3C-SiC (F-43m), Re on C's site by hybrid DFT (HSE06) => nearest-neighbour Re–Si distance, charge state +3 2.26 Å, off-center distance of the Re dopant, charge state +3 0.96 Å, nearest-neighbour Re–Si distance, charge state +2 2.23 Å, off-center distance of the Re dopant, charge state +2 0.95 Å, nearest-neighbour Re–Si distance, charge state +1 2.21 Å, off-center distance of the Re dopant, charge state +1 1.00 Å
GeSi3 (P-4m2, no. 115), Re_Ge defect, ordered alloy by DD-RSH-CAM => nearest-neighbour Re–Si distance, charge state 0 2.36 Å, off-center distance of the Re dopant, charge state 0 0.01 Å